DFT results

DFT (LDA) run on SrAgBiSe3 in P21/m finished: CBM effective mass = 0.22 m0
vdW-DF-cx run on V2RuPt in Pmmm, orthorhombic, 1/1 superlattice (remark: doubtful: it includes the strain energy of another functional's geometry) finished: E_f = -0.4 eV per atom
DFT-HSE06 run on LaCoGa2Bi in P4/mmm finished: E_f = -0.4 eV per atom
PBEsol+SOC run on FeCoZnSi in Pmma, orthorhombic, 2/2 superlattice finished: net spin moment = 0.1 μ_B/atom
EV93 run on PdNi3Ge2 in P4mm, tetragonal finished: density of states within about 0.4 eV of the Fermi energy = 0.274 states/eV per atom
DFT (LDA) run on Sb2SSe2, two-dimensional structure, 2L, parallel, top-layer Se over bottom-layer S finished: E_vac − E_VBM = 5.3 eV
DFT-PBEsol run on Sc3BiS2 in Immm finished: density of states within about 0.4 eV of the Fermi energy = 0.520 states/eV per atom
DFT-PBEsol run on NbVFe in P4/mmm, tetragonal, 1/1 superlattice finished: bulk modulus K = 203 GPa
DFT-PBEsol run on YLuBiO2 in Cmmm, 1 + 1 superlattice finished: E_f = -2.7 eV per atom
DFT-PBEsol run on MgNd2CoCd in P4/mmm, tetragonal finished: net spin moment = 1.4 μ_B/atom
DFT-r2SCAN run on ZnSiSbAs in Pc, monoclinic, 2/2 superlattice (remark: doubtful) finished: hole eff. mass (directional harmonic avg.) = 0.162 m0
PET-OMAD-S (machine-learned potential) run on Cu6TiIn in Pmm2, orthorhombic, 1/1 superlattice finished: E_f = 0.0 eV per atom
DFT-r2SCAN run on La4PTeSe2 in P2/m, monoclinic finished: V/N = 30 Å3/atom
PET-MAD-S 1.6 (machine-learned potential) run on BaSrCu2Ge4 in C2/m, monoclinic, 2/2 superlattice finished: V/N = 22 Å3/atom
MS0 run on Mg4ZnSiAl4 in Pmma, 2 + 2 superlattice finished: density of states within about 0.4 eV of the Fermi energy = 0.370 states/eV per atom
r2SCAN+D3(BJ) run on Al2SbAs in P-6m2, 1 + 1 superlattice (remark: doubtful: it includes the strain energy of another functional's geometry) finished: E_f = -0.1 eV per atom